DFT results

dissociation of C4H7NO4 into H⁺ and C4H6NO4⁻ in aqueous solution, ligand, in any protonation state: L-aspartate by r²SCAN-D4/SMD//B3LYP-D4 with no outer waters and a literature proton hydration energy (remark: the same calculation in ωB97M-V/SMD missed its lab check; the method's mean absolute error on like measurements is 3.4 log units) → pK_a at 25 °C 7.0
Zr3Pd4 (space group R-3), r2SCAN structure by LAK + Boltzmann transport with a constant mean free path (remark: the same calculation in r2SCAN missed its lab check; a component's sign depends on the scattering that is assumed) → ordinary low-field Hall coefficient RH for B ∥ a at 295 K (negative for electrons) 4.52 ×10⁻¹⁰ m³/C, initial slope dρ_H/dB of the ordinary Hall resistivity at 295 K for B ∥ c (negative if electron-like) 3.73 ×10⁻¹⁰ m³/C, directionally averaged low-field Hall coefficient R0 at T = 295 K 4.26 ×10⁻¹⁰ m³/C
a-InGaZnO4 obtained at a quenching rate of 3 K ps⁻¹, O atom (neighbours Ga at 1.86 Å (which has 4 O), Zn at 1.98 Å (5 O), Ga at 2.09 Å (6 O), In at 2.39 Å (3 O); 3.49 Å from the defect) at an O vacancy (charge 0; the missing O was bonded to 1 In, 1 Ga and 2 Zn; nearest metals In at 1.5 Å, Ga at 1.8 Å, Zn at 2.2 Å, Zn at 2.7 Å and Ga at 3.5 Å) by HSE06 ΔSCF on r²SCAN geometries (remark: not checked against measurements; a learned potential made the glass; includes a lasting rearrangement of the glass) → ΔBE(O 1s) relative to the O mean in the defect-free film 0.12 eV
amorphous Hf2Si2O5N2, reaction Hf-N + H2O → Hf-OH + H-N of one molecule with one Hf-N bond, at the bond with the lowest transition state found by r²SCAN on r²SCAN+rVV10 geometries (remark: barely checked against measurements; a learned potential made the glass; probably about 0.2 eV too low, to judge by coupled cluster on molecules; the search is unsure in glasses with a metal; the attacked bond doesn't fully break; includes the molecule's move from another atom, where it may react more easily) → transition-state energy above the molecule's lowest state beside the bond 0.15 eV
thermal ALD of Mo on Mo(110) from Mo(PhEt)2, then NH3, then H2, doses: 10 Pa for 2 s then 100 Pa for 10 s then 100 Pa for 10 s, with 5 s purges, PhEt: ethylbenzene by a mean-field microkinetic model on rev-vdW-DF2 (worse than guessing on published processes) (remark: this model missed its lab check; the model has no sink for the precursor's carbon, so any that stays limits growth; no growth of Mo, with solid MoC favoured; that may be false, as this functional puts deposition too far uphill) → net GPC (Mo, 100 °C) 0.00 atoms/nm², net GPC (Mo, 200 °C) 0.00 atoms/nm², net GPC (Mo, 300 °C) 0.00 atoms/nm², net GPC (Mo, 400 °C) 0.033 atoms/nm²
bare Si(100) slab with p(2×2) dimer buckling, Cl atom (bonded to Si of the surface) of reacted BCl3 (split into BCl2 (on Si) and Cl (on Si)), adsorbed at an areal density of 0.85/nm² by r²SCAN ΔSCF on r²SCAN+rVV10 geometries (remark: not checked against measurements; other products may be lower) → Cl 2p3/2 XPS chemical shift referenced to the Cl atom bonded to B in the free BCl3 molecule -2.86 eV, initial-state component of the Cl 2p3/2 binding energy shift with respect to Cl bound to B in gaseous BCl3 -0.56 eV, screening term in ΔEB(Cl 2p3/2) relative to B-bound Cl in BCl3(g) -2.30 eV
gas-phase dissociative electron attachment e⁻ + InCl2(OEt) → InCl(OEt) + Cl⁻ by PBE0-D3(BJ)//ωB97X-D3(BJ) (remark: not checked against measurements) → Eth (thermochemical, 0 K) 0.11 eV
a-InGaZnO (In:Ga:Zn = 2:2:1), In atom (bonded to 5 O and 1 H; to 5 O without the defect; 1.91 Å from the defect) at interstitial H (charge -1; as H on metal; nearest metals Ga at 1.6 Å, In at 1.9 Å, Ga at 2.7 Å, Zn at 3.1 Å and Ga at 3.2 Å) by r²SCAN (remark: not checked against measurements; a learned potential made the glass; usually not the lowest form at this charge; without the cell's charged background, about 0.2 eV higher per unit of positive charge; with the core hole its sign may differ) → In 1s XPS binding energy shift (initial-state approximation) referenced to the mean of all In sites in the defect-free film -0.12 eV, defect-induced initial-state shift in the In 1s binding energy of the same atom -0.33 eV